First-principles data

Compound	Symmetry	System	measured	Method	Remark	Result
BaMgAg2In2	P-3m1	-	-	HISS	without LO-TO splitting	highest phonon wavenumber at q = 0 (without LO–TO splitting) 182 cm⁻¹
PbGe2S6	Fdd2	-	-	hybrid DFT (HSE06)	doubtful: the result may owe much to the strain of another method's geometry	computed direct band gap 1.345 eV
zinc-blende InSb	F4̄3m, #216	at 2 GPa	InSb (zincblende, F-43m) at ambient pressure: thermal conductivity = 17 W/(m K) (298 K)	DFT-PBEsol	-	lattice thermal conductivity at 300 K, averaged over x, y and z 13.11 W m⁻¹ K⁻¹; average lattice thermal conductivity of the isotopically pure crystal at 300 K 13.19 W m⁻¹ K⁻¹
ZnK₂S₂	Ibam, #72	-	-	hybrid DFT (HSE06)	without LO-TO splitting	highest phonon wavenumber at q = 0 (without LO–TO splitting) 301 cm⁻¹
NiAg₄	C2/m, #12	-	-	DFT (r2SCAN)	doubtful	net magnetic moment μ 0.1 μB/atom
AlGaAs₂	Pmm2, #25	-	-	r2SCAN-L	-	atomic volume 23 A^3/atom
Na₂LiBN₂	I4/mmm, #139	-	-	DFT-PBEsol	-	formation enthalpy -0.4 eV/atom
Ir₃CoTi₄La₂	Amm2, #38	-	-	DFT-PBEsol	-	longitudinal sound velocity vl (polycrystalline) 4.327 km/s; vt (polycrystal) 1.844 km/s; Debye temperature derived from elastic moduli 232.8 K
Tl₃Ag₃TeSe₅	Cm, #8	-	-	DFT (r2SCAN)	-	crystal density 8.340 g/cm^3; nearest-neighbor distance averaged over all atoms 2.783 Å; a-axis length 7.137 Å; unit-cell edge length b 12.31 Å; length of lattice vector c 7.035 Å; β angle of the conventional unit cell 109.9 °
In2GaAlN2P2	Amm2	-	-	DFT (r2SCAN)	-	crystal density 4.940 g/cm^3; nearest-neighbor distance averaged over all atoms 2.140 Å; a-axis length 3.586 Å; unit-cell edge length b 7.527 Å; length of lattice vector c 10.37 Å; average distance d_avg from Ga to the 4 nearest atoms 2.181 Å
K2HOCl	P21/m	+2% uniaxial strain along [001]	-	hybrid DFT (HSE06)	-	computed VBM–CBM gap 5.5 eV
In₂SiGeO₆	P31m, #157	-	-	DFT-PBEsol	-	average high-frequency dielectric constant 3.978; isotropically averaged refractive index n(λ → ∞) 1.995; birefringence (ne − no) 0.078